AlSr$_{2}$GeP (P2$_{1}$/m, no. 11), (010) facet, 16.9 Å film by HISS (remark: doubtful: it includes the strain energy of another functional's geometry) -> surface energy per unit area 0.9 J/m2
L12 AgPt$_{3}$ (Pm-3m, no. 221), (311) facet, 3.6 Å film by r²SCAN+SOC -> surface energy per unit area 1.7 J/m2
MoTi$_{3}$C$_{4}$ (I4/mmm, no. 139), (100) facet, 10.7 Å film by PET-OMat-S (machine-learned potential) -> surface energy per unit area 1.4 J/m2
Ba2SnBi2 (Immm), (010) surface, 11.1 Å film by PBEsol -> surface energy per unit area 0.5 J/m2